With rev-vdW-DF2, we obtain for the Si-terminated C49-TiSi₂(021) slab (cell edges a < c < b) with adsorbed SiCl₂F a minimum Si(ads)-Si(surf) bond distance of 2.34 Å, a F-Si bond length of the adsorbed species of 1.62 Å and a Si-Cl bond length of the adsorbed species of 2.06 Å.
Calculations on SiHCH₃ adsorbed on the Si-terminated (112) surface of tetragonal MoSi₂ with rev-vdW-DF2 yield a minimum Si(ads)-Si(surf) bond distance of 2.28 Å, a minimum bond length from adsorbed-species silicon to surface molybdenum of 2.62 Å, a C-H bond length of the adsorbed species of 1.10 Å, a C-Si bond length of the adsorbed species of 1.89 Å and a Si-H bond length of the adsorbed species of 1.50 Å.